We ran DFT-HSE06 on the O_C-Ge_C complex in cubic diamond (C) (charge -1, spin 1/2, about C1 symmetry, nucleus: C with 4 C at 1.48 to 1.56 Å, 1.48 Å from the atom with the most spin) and found that its isotropic ¹³C hyperfine coupling constant is -25.9 MHz, its ¹³C anisotropic hyperfine parameter b (A∥ = a + 2b) is 1.57 MHz, its site spin magnetisation (Voronoi-cell integration) is 0.002 electrons, its s-orbital spin population in the atom's PAW sphere is -0.004 electrons and its p-orbital spin population in the atom's PAW sphere is -0.016 electrons.

We ran r²SCAN+rVV10 on r²SCAN geometries on an excess Ir atom dissolved in OSG (SiCOH) with 1 methyl : 3 Si (Fermi level at mid-gap) (remark: not checked against measurements; the glass is a bond-switching model) and found that its ground-state charge state is 0.00 e.